First-principles data

- PbZn4S3Se2 (C2/m): HSE06 theoretical smallest valence-to-conduction band gap at the same k-point 1.225 eV, harmonic mean of the directional hole effective masses 0.319 m₀
- spinel Sc2CdSe4: r2SCAN theoretical smallest valence-to-conduction band gap at the same k-point 0.891 eV
- orthorhombic Sn2AlNbO6 (#25): LDA theoretical smallest valence-to-conduction band gap at the same k-point 1.169 eV
- orthorhombic CdZn3SeTe3 (#38): r²SCAN+SOC theoretical smallest valence-to-conduction band gap at the same k-point 1.118 eV
- anti-Ruddlesden-Popper Ca4Sb2O (I4/mmm): HSE06 theoretical smallest valence-to-conduction band gap at the same k-point 1.895 eV
- orthorhombic Cd3MgSeTe3 (#25): HSE06 theoretical smallest valence-to-conduction band gap at the same k-point 1.782 eV
- rhombohedral FrBiBr6 (#148), (11-20) in-plane biaxial strain of +2.25%, no out-of-plane cell relaxation: PBE0-1/3+SOC theoretical smallest valence-to-conduction band gap at the same k-point 2.602 eV
- cubic AgCdIrH6 (#216), at the lattice parameters of NaCdIrH6: HSE06 theoretical smallest valence-to-conduction band gap at the same k-point 4.266 eV
- AgNCO (P21/m), -4.5% uniaxial strain along [100], other dimensions held: r²SCAN+D3(BJ)-ATM theoretical smallest valence-to-conduction band gap at the same k-point 3.519 eV
- rhombohedral CdZn2In2O6 (#160), biaxially strained by +3% in the (11-20) plane: DSH theoretical smallest valence-to-conduction band gap at the same k-point 2.715 eV
- tetragonal CeSnO4 (#123): HISS theoretical smallest valence-to-conduction band gap at the same k-point 3.403 eV
- tetragonal Bi2O2Se (#139), [100] axis strained by +1%, remaining dimensions unchanged: AM05 theoretical smallest valence-to-conduction band gap at the same k-point 1.315 eV
- tetragonal Y2O2ClBr (#99): SOGGA theoretical smallest valence-to-conduction band gap at the same k-point 4.516 eV
- tetragonal CsAgC2 (#131): r2SCAN theoretical smallest valence-to-conduction band gap at the same k-point 2.690 eV
- monoclinic ScBiSe3 (#11): r²SCAN0 theoretical smallest valence-to-conduction band gap at the same k-point 2.708 eV
- monoclinic Sb4Te4I3Cl (#8): evGW0@r²SCAN theoretical smallest valence-to-conduction band gap at the same k-point 1.164 eV
- rhombohedral CsNaLiP (#160), at the lattice parameters of CsNaLiAs: HSE06 theoretical smallest valence-to-conduction band gap at the same k-point 0.761 eV
- monoclinic LuInO3 (#11), at the lattice parameters of LuYO3: DD-RSH-CAM+SOC theoretical smallest valence-to-conduction band gap at the same k-point 4.244 eV
- rhombohedral Zn2SeTe (#160): evGW0@PBEsol theoretical smallest valence-to-conduction band gap at the same k-point 1.564 eV; vs expt.: ZnSe0.5Te0.5 (alloy, F-43m): band gap = 2.12 eV
- tetragonal LiZn2AlO4 (#121): LDA theoretical smallest valence-to-conduction band gap at the same k-point 2.587 eV
- monoclinic SnZnSe2 (#8): DSH theoretical smallest valence-to-conduction band gap at the same k-point 2.315 eV
- orthorhombic SnO (#31): rev-vdW-DF2 theoretical smallest valence-to-conduction band gap at the same k-point 2.071 eV; vs expt.: SnO (P4/nmm): smallest direct gap = 2.27 eV
- pyrochlore Lu2Ti2O7 (Fd-3m): HSE06 theoretical smallest valence-to-conduction band gap at the same k-point 4.360 eV
- tetragonal Cs2HgS2 (#139): r2SCAN theoretical smallest valence-to-conduction band gap at the same k-point 2.459 eV
- trigonal SnGe5Se5Te (#156), at p = 0.5 GPa: PBEsol theoretical smallest valence-to-conduction band gap at the same k-point 0.279 eV
- Cs3In2I5 (C2/m): r²SCAN+SOC theoretical smallest valence-to-conduction band gap at the same k-point 2.869 eV
- monoclinic WO3 (P21/c), -1% uniaxial strain along [100]: r²SCAN+rVV10 theoretical smallest valence-to-conduction band gap at the same k-point 2.237 eV; vs expt.: unstrained WO3 (P21/c): smallest direct gap = 3.5 eV (direct optical gap, photoelectrochemical)
- chalcopyrite CuAlSe2 (#122): LDA theoretical smallest valence-to-conduction band gap at the same k-point 0.980 eV; vs expt.: band gap = 2.71 eV (chalcopyrite)
- hexagonal Na2AgCuTe2 (#187): HSE06 theoretical smallest valence-to-conduction band gap at the same k-point 1.186 eV
- monoclinic Ca4PCl5 (#12), at the lattice parameters of Ca4PBr5: LDA theoretical smallest valence-to-conduction band gap at the same k-point 1.957 eV
- monoclinic Sc8Se7S5 (#5): evGW0@r²SCAN theoretical smallest valence-to-conduction band gap at the same k-point 2.268 eV
- tetragonal SnSi7 (#115), biaxially strained by +1.2% in the (001) plane: TASK theoretical smallest valence-to-conduction band gap at the same k-point 0.732 eV